Compound	Space group	Theory	Calculated direct band gap [eV]	Mass density [g cm⁻³]	Energy relative to competing phases [meV/atom]
SrZr(AsO4)2	C2/m	r2SCANh	5.21	4.24	9